Calculated properties

When tetragonal La8AsP3Sb4 [I4/mmm] is calculated with DFT-PBEsol, the elastic stiffness c44 is 23.43 GPa, the Poisson's ratio (Voigt–Reuss–Hill average) is 0.261, the polycrystalline longitudinal sound velocity is 4.351 km s⁻¹, the transverse acoustic velocity vT in polycrystalline form is 2.476 km s⁻¹ and the elastic-constant Debye temperature TD is 262.3 K. We ran PET-MAD-S 1.6 (machine-learned potential) on tetragonal WCaS4 [I4_1/a] and found that its elastic stiffness c44 is 15.82 GPa, its Poisson's ratio (Voigt–Reuss–Hill average) is 0.329, its polycrystalline longitudinal sound velocity is 4.047 km s⁻¹, its transverse acoustic velocity vT in polycrystalline form is 2.044 km s⁻¹ and its elastic-constant Debye temperature TD is 236.3 K. When TiP [Fm-3m] (on the lattice of ScP) is calculated with DFT-PBEsol, the elastic stiffness c44 is 48.95 GPa, the Poisson's ratio (Voigt–Reuss–Hill average) is 0.162, the polycrystalline longitudinal sound velocity is 6.085 km s⁻¹, the transverse acoustic velocity vT in polycrystalline form is 3.863 km s⁻¹ and the elastic-constant Debye temperature TD is 481.6 K. We ran MACE-MPA-0 (machine-learned potential) on tetragonal AlIn3As2Sb2 [P-4m2] and found that its elastic stiffness c44 is 30.35 GPa, its Poisson's ratio (Voigt–Reuss–Hill average) is 0.310, its calculated Vickers hardness (empirical relation) is 3.248 GPa, its polycrystalline longitudinal sound velocity is 3.898 km s⁻¹, its transverse acoustic velocity vT in polycrystalline form is 2.045 km s⁻¹ and its elastic-constant Debye temperature TD is 217.1 K.